ωB97X-D3(BJ) gives the gas-phase protolysis TaCl5 + HN(CH3)2 → Ta(N(CH3)2)Cl4 + HCl a bond length r(Ta–Cl) (reactant 1, reacting bond) of 2.27 Å, a Mayer bond index for the Ta-Cl bond that reacts in the first reactant of 1.22, a Ta partial charge in the first reactant (Hirshfeld scheme) of 0.61 e, a bond distance d(H–N) (reactant 2, reacting bond) of 1.01 Å and a H-N Mayer BO (reacting bond, reactant 2) of 0.98.

r2SCAN meta-GGA predicts that the I1 stacking fault on (0001) in Ti (P63/mmc) (remark: rough) has an expansion normal to the fault plane of 0.05 Å.